Calculated properties

Formula & System & Functional & Remark & Result \\
\hline
hydroxyl-covered monoclinic HfO₂(001) with a bridging OH density of 7.6 × 10¹⁴ cm⁻² & Ta atom (in C12H29N3Ta; bonded to 3 N, and to 3 O of the surface) of the adsorbed product of the step O-H* + Ta(NtBu)(NEt2)3 → O-Ta(NtBu)(NEt2)2* + HNEt2, at a coverage of 0.95/nm² & r2SCAN ΔSCF on r2SCAN+rVV10 geometries & its lab check passed, but had no case like this; its calibration, in a metal, may not carry over; the product may have lower forms; less sure for a transition metal in a compound & EB(Ta 4f7/2) (adsorbate-free surface E_vac = 0, calibrated to one experimental line) 29.31 eV \\
bare θ-TaN(0001), ending in Ta & surface Ta atom (bonded to H and 3 N; level with the adsorbate-free surface's top heavy atom; one of 3 alike) beside reacted iPrOH (split into C3H7O (on Ta) and H (on Ta)), at a coverage of 1.12/nm² & PBEsol ΔSCF on r2SCAN+rVV10 geometries & its lab check passed, but had no case like this; the surface is metastable, as it has a lower form; its calibration, in a metal, may not carry over; other products may be lower & Ta 4f7/2 core-level binding energy relative to EF (calibrated against one experimental peak) 22.65 eV \\
clean Ta(110) surface & surface Ta atom (bonded to 10 Ta, and to 2 C and 2 O of the adsorbate; level with the adsorbate-free surface's top heavy atom; one of 2 alike) beside the adsorbed product of the step W(CO)5* → W(CO)4* + CO* (earlier: W(CO)6 dissociates at its bond to CO), at a coverage of 0.81/nm² & RPBE ΔSCF on r2SCAN+rVV10 geometries & its lab check passed, but had no case like this; the product may have lower forms & Ta 4f7/2 core-level binding energy relative to EF (calibrated against one experimental peak) 22.30 eV; Ta 4f7/2 binding energy shift relative to the substrate peak 0.73 eV \\